HSE06 predicts that hexagonal FeAl2Si [P63/mmc] has an atomic volume of 12.9 Å3/atom. r2SCAN gives monoclinic In6P4SbAs [Cm] (+3% biaxial strain in the (010) plane) an atomic volume of 28.8 Å3/atom.